Computed values

r2SCAN+U run on Sr3MnTi2O9 in P-3m1, at 600 K finished: κph ∥ a = 4.2 W/m·K, b-axis lattice thermal conductivity = 4.2 W/m·K, κL,c = 4.1 W/m·K
r2SCAN meta-GGA run on MgGaF₅ in C222₁, No. 20, at 300 kelvin finished: κph ∥ a = 5.6 W/m·K, b-axis lattice thermal conductivity = 5.3 W/m·K, κL,c = 7.0 W/m·K
r2SCAN+U run on Zn₂MnTa₂O₈ in C2/c, No. 15, at 300 kelvin finished: κph ∥ a = 3.2 W/m·K, b-axis lattice thermal conductivity = 3.7 W/m·K, κL,c = 5.3 W/m·K
r2SCAN+U run on BaNi₂(AsO₄)₂ in R3̄, No. 148, at 600 kelvin finished: lattice thermal conductivity (kL) = 2.0 W/m·K, isotopically pure lattice thermal conductivity = 2.0 W/m·K, κ_lat (grain size 100 nm) = 1.8 W/m·K, phononic thermal diffusivity = 0.68 mm²/s, isochoric volumetric heat capacity = 2.93 MJ/(m³ K), heat-capacity-weighted mean anharmonic linewidth relative to frequency (%) = 4.5
r2SCAN meta-GGA run on Cu₃TaTe₂S₂ in Cmm2, No. 35, at 600 kelvin finished: lattice thermal conductivity (kL) = 2.1 W/m·K, isotopically pure lattice thermal conductivity = 2.2 W/m·K, κ_lat (grain size 100 nm) = 1.5 W/m·K, phononic thermal diffusivity = 1.2 mm²/s, isochoric volumetric heat capacity = 1.73 MJ/(m³ K), heat-capacity-weighted mean anharmonic linewidth relative to frequency (%) = 5.8
r2SCAN+rVV10 run on Mo2TeSe3 in P-6m2, at 300 K finished: lattice thermal conductivity (kL) = 26 W/m·K, isotopically pure lattice thermal conductivity = 29 W/m·K, κ_lat (grain size 100 nm) = 12 W/m·K, phononic thermal diffusivity = 15 mm²/s, isochoric volumetric heat capacity = 1.76 MJ/(m³ K), heat-capacity-weighted mean anharmonic linewidth relative to frequency (%) = 0.36
r2SCAN meta-GGA run on NdBi2O4Br in P4/mmm, at 600 K finished: κph ∥ a = 4.0 W/m·K, b-axis lattice thermal conductivity = 4.0 W/m·K, κL,c = 0.70 W/m·K
r2SCAN meta-GGA run on Na2BeB2O5 in C2/c, at 600 K finished: lattice thermal conductivity (kL) = 1.8 W/m·K, isotopically pure lattice thermal conductivity = 1.8 W/m·K, κ_lat (grain size 100 nm) = 1.7 W/m·K, phononic thermal diffusivity = 0.52 mm²/s, isochoric volumetric heat capacity = 3.36 MJ/(m³ K), heat-capacity-weighted mean anharmonic linewidth relative to frequency (%) = 7.0
r2SCAN meta-GGA run on CuMnCrS4 in Imma, at 600 K (remark: metallic, and in good metals electrons carry most of the heat; the lattice part leaves out scattering by electrons, so may be too high) finished: κph ∥ a = 6.5 W/m·K, b-axis lattice thermal conductivity = 6.7 W/m·K, κL,c = 7.1 W/m·K
r2SCAN+U run on Al₄VO₇ in Cmcm, No. 63, at 300 kelvin finished: lattice thermal conductivity (kL) = 17 W/m·K, isotopically pure lattice thermal conductivity = 17 W/m·K, κ_lat (grain size 100 nm) = 9.7 W/m·K, phononic thermal diffusivity = 7.0 mm²/s, isochoric volumetric heat capacity = 2.38 MJ/(m³ K), heat-capacity-weighted mean anharmonic linewidth relative to frequency (%) = 0.75
r2SCAN meta-GGA run on Ge2ON2 in Imm2, at 600 K finished: κph ∥ a = 38 W/m·K, b-axis lattice thermal conductivity = 22 W/m·K, κL,c = 20 W/m·K
r2SCAN+rVV10 run on Ba₂AlGeP in P2₁/m, No. 11, at 300 kelvin finished: κph ∥ a = 1.4 W/m·K, b-axis lattice thermal conductivity = 3.8 W/m·K, κL,c = 1.5 W/m·K